Crystal; Method; Valence band offset (CdSe relative to CsAuCl3) [eV]; Conduction band offset (CdSe relative to CsAuCl3) [eV]
cubic CdSe(110) on a CsAuCl3(100) substrate, fit 2; r²SCAN+rVV10 with HSE06 band edges; 0.404; 0.955